Computed values

Compound & Symmetry & Functional & Result \\
\hline
CaAuZn2Ge & I4mm & DFT (r2SCAN) & formation energy -0.5 eV/atom \\
Eu$_2$RhAl$_4$Ge$_2$ & I4/mmm & DFT (r2SCAN) & field gradient Vzz (Eu) 3.87 ×10²¹ V/m²; field gradient's asymmetry (Eu) 0.00; quadrupole coupling size (Eu) 84.5 MHz; highest NQR line (Eu) 25.4 MHz; field gradient Vzz (Rh) -2.02 ×10²¹ V/m²; field gradient's asymmetry (Rh) 0.00 \\
ordered CaIn$_{0.5}$Ga$_{1.5}$Al$_2$ & P-4m2 & DFT (r2SCAN) & colour CIELAB (L*) 81; colour CIELAB (a*) 2; colour CIELAB (b*) -5; colour CIELAB (C*) 5 \\
Ba$_3$In(BO$_3$)$_3$ & R-3 & DFT (r2SCAN) & distance to the next valence band 0.00 eV \\
Rb$_2$SbCl$_3$F$_2$ & P-1 & r2SCAN+rVV10 & distance to the next valence band 0.54 eV \\
Rb$_3$AuSn$_4$ & Pmmn & DFT (r2SCAN) & mean Bader charge (Rb) 0.76 e; mean Bader charge (Au) -0.89 e; mean Bader charge (Sn) -0.35 e \\
Y$_4$IrAl & F-43m & DFT (r2SCAN) & shear modulus 31.4 GPa; Young's modulus 81.8 GPa; Poisson ratio 0.30; density 6.16 g/cm³; hydrostatic bulk modulus 69.6 GPa; universal anisotropy index 0.10 \\
Sr2LaSe3 & C2/m & r2SCAN+rVV10 & colour CIELAB (L*) 35; colour CIELAB (a*) 3; colour CIELAB (b*) -13; colour CIELAB (C*) 13 \\